Calculated properties

* amorphous InGaZnO4 (cooled at 270 K/ps), O atom (neighbours Ga at 1.85 Å (which has 4 O), Ga at 1.87 Å (3 O), Zn at 1.99 Å (4 O); 2.69 Å from the defect) at an O vacancy (charge +1; the missing O was bonded to 1 In, 1 Ga and 2 Zn; nearest metals Ga at 1.8 Å, In at 2.1 Å, Zn at 2.3 Å, Zn at 2.5 Å and In at 3.6 Å): HSE06 on r2SCAN geometries (remark: a learned potential made the glass; this form is never the stable one in HSE06) s-orbital spin population in the atom's PAW sphere 0.005 electrons, l = 1 projected spin population in the atom's PAW augmentation sphere 0.037 electrons
* alpha-SnO, boron at an interstitial site (B_{i}): r2SCAN+rVV10 d_min(B–O), q = +1 1.37 Å
* clean Ru(0001), reaction Ru(dmbd)(CO)3 → Ru(dmbd)(CO)2* + CO* (Ru(dmbd)(CO)3 = tricarbonyl(2,3-dimethylbutadiene)ruthenium) at a full inhibitor layer of trimethoxy(propyl)silane (bound by Si(nPr)(OMe)3 → SiC6H15O3* + ½ H2; 1.9 per nm²), less one molecule per cell,, 1.57 nm² supercell: rev-vdW-DF2//r2SCAN+rVV10 (remark: not checked against measurements) ΔE, separated reactants → adsorbed products -3.44 eV
* InGaZnO4 (R3m) with [Ti_Ga] = 4.9×10²⁰ cm⁻³ (4% of all Ga sites), ordered uncharged dopants in a crystal with separate gallium and zinc layers, r2SCAN-optimized lattice of the undoped material, spin-orbit effects ignored: TASK on r2SCAN geometries (remark: not checked against measurements) mean energy of the second-lowest Ti d level in the conduction band (above the valence band edge) 4.10 eV, bottom of the second-lowest Ti d level in the conduction band (above the valence band edge) 3.99 eV, top of the second-lowest Ti d level in the conduction band (above the valence band edge) 4.35 eV, filling of the second-lowest Ti d level in the conduction band 0.0 %, share on Ti of the second-lowest Ti d level in the conduction band 67 %
* (0001) surface of wurtzite CoO bearing 5.7 bridging OH groups per square nanometre, representing cobalt native oxide, reaction Mo(CO)6 → Mo(CO)5* + CO, 1.40 nm² supercell: r2SCAN+rVV10 d_TS(Mo–O) of the bond formed in the reaction 2.70 Å, Mo–C separation at the saddle point for the bond that breaks 2.50 Å, lower bound on the imaginary frequency of the transition state 67 cm⁻¹, ΔZPE‡ relative to the separated reactants -0.02 eV
* hexagonal GaN, titanium-for-gallium substitution (Ti_{Ga}), charge +1, atom: N with 1 Ti at 1.93 Å and 3 Ga at 1.99 Å, 1.9 Å from the defect: PBEsol ΔSCF on r2SCAN geometries (remark: such values missed their lab check) N 1s core-level binding energy shift from the defect-free crystal 0.47 eV
* gas-phase dissociative ionization e⁻ + Te(NHMe)2 → Te(NHMe)⁺ + NHMe + 2 e⁻: PBE0-D3(BJ)//ωB97X-D3(BJ) (remark: not checked against measurements; a ground state's spin is unsure) minimum energy thermochemically required for the reaction at 0 K 9.70 eV
* fluorinated monoclinic ZrO2(-111), with 18.0 F per nm², reaction Zr* + 4 F* + SiH4(g) → Zr vacancy + ZrHF3(g) + SiH3F(g) at a top Zr atom (originally bonded to already come out onto the surface, 6.4 Å from its site, and has 6 F), in a rebuilt form of the surface, 1.33 nm² cell: ωB97M-V//r2SCAN+rVV10 (remark: r2SCAN+rVV10 missed its lab check on which materials etch; the surface has many rebuilt forms, and lower ones may exist; the surface is metastable, as it has a lower form) overall reaction energy, normalised to the number of atoms removed 3.54 eV